Computed values

Q: What does hybrid DFT (HSE06) give for the calcium–cadmium complex (Ca$_{Ga}$–Cd$_{Ga}$) in hexagonal gallium nitride (charge -1, spin 1/2, about Cs symmetry, nucleus: N with 2 Ga at 1.90 Å, 1 Cd at 2.18 Å and 1 Ca at 2.24 Å, with the most spin)?
A: The p contribution to the site's PAW-sphere spin magnetisation is 0.494 electrons.

Task: estimate the hybrid DFT (HSE06) result for Fe on Ga's site next to interstitial H in beta-Ga2O3 (C2/m) (charge 0, spin 2, on the Ga site with 6 O at a mean 2.00 Å, about C1 symmetry, nucleus: O with 3 Ga at 1.85 to 2.08 Å and 1 Fe at 2.07 Å, 2.07 Å from the atom with the most spin).
Answer: p contribution to the site's PAW-sphere spin magnetisation 0.029 electrons

Q: What does hybrid DFT (HSE06) give for the aluminum–carbon complex (Al$_{Zr}$–C$_{O}$) in monoclinic zirconia (P2$_{1}$/c) (charge 0, spin 1/2, on the O site with 3 Zr at a mean 2.09 Å, about C1 symmetry, nucleus: O with 3 Zr at 2.03 to 2.17 Å, 2.98 Å from the atom with the most spin) (remark: this charge is never the stable one)?
A: The p contribution to the site's PAW-sphere spin magnetisation is 0.011 electrons.

Q: What does hybrid DFT (HSE06) give for Sn on Hf's site next to Sn on Hf's site in monoclinic HfO2 (P21/c) (charge -1, spin 1/2, about C1 symmetry, nucleus: O with 3 Hf at 2.14 to 2.19 Å and 1 Sn at 2.30 Å, 2.3 Å from the atom with the most spin) (remark: this charge is never the stable one)?
A: The p contribution to the site's PAW-sphere spin magnetisation is 0.066 electrons.

Task: estimate the hybrid DFT (HSE06) result for the nitrogen–nitrogen complex (N$_{i}$–N$_{i}$) in w-aluminum nitride (charge +1, spin 1/2, about C1 symmetry, nucleus: N with 2 N at 1.34 to 1.39 Å and 1 Al at 1.78 Å, part of the defect, 1.34 Å from the atom with the most spin).
Answer: p contribution to the site's PAW-sphere spin magnetisation 0.225 electrons

Q: What does hybrid DFT (HSE06) give for osmium substituting for silicon (Os$_{Si}$) in beta-silicon nitride (P6$_{3}$/m) (charge +1, spin 1/2, about Cs symmetry, nucleus: N with 2 Si at 1.75 Å and 1 Os at 1.96 Å, 1.96 Å from the atom with the most spin)?
A: The p contribution to the site's PAW-sphere spin magnetisation is 0.003 electrons.

Q: What does hybrid DFT (HSE06) give for Hf on Ge's site next to N on O's site in α-quartz GeO2 (P3121) (charge +1, spin 1, about C1 symmetry, nucleus: O with 2 Ge at 1.73 to 1.74 Å, 2.7 Å from the atom with the most spin)?
A: The p contribution to the site's PAW-sphere spin magnetisation is 0.020 electrons.

Task: estimate the hybrid DFT (HSE06) result for the fluorine–nitrogen complex (F$_{O}$–N$_{O}$) in alpha-alumina (R$\bar{3}$c) (charge -1, spin 1/2, about C1 symmetry, nucleus: O with 4 Al at 1.82 to 2.01 Å, 3.46 Å from the atom with the most spin) (remark: this charge is never the stable one).
Answer: p contribution to the site's PAW-sphere spin magnetisation 0.004 electrons